{"compound": "Fe2LaGe", "space_group": "No. 194", "method": "r2SCAN", "magnetic moment [μB/atom]": 1.10}
{"compound": "WMnMg2O6", "space_group": "No. 14", "method": "r2SCAN", "magnetic moment [μB/atom]": 0.50}
{"compound": "MnFe2CoNi", "space_group": "Fmm2", "method": "HSE12s", "magnetic moment [μB/atom]": 2.48}
{"compound": "FeAsO4", "space_group": "C2", "system": "on the lattice of FePO4", "method": "mBEEF", "magnetic moment [μB/atom]": 0.00}
{"compound": "ZnOsMnMo", "space_group": "No. 216", "method": "TM", "magnetic moment [μB/atom]": 0.23}
{"compound": "Co3Ir3Nb2", "space_group": "No. 187", "method": "mTASK", "magnetic moment [μB/atom]": 0.48}
{"compound": "L12 GaFe3", "system": "+2% [110] uniaxial strain", "method": "r2SCAN", "magnetic moment [μB/atom]": 1.82}
{"compound": "Mn2AuSnS4", "space_group": "I-42m", "method": "vdW-DF-C09", "magnetic moment [μB/atom]": 0.00}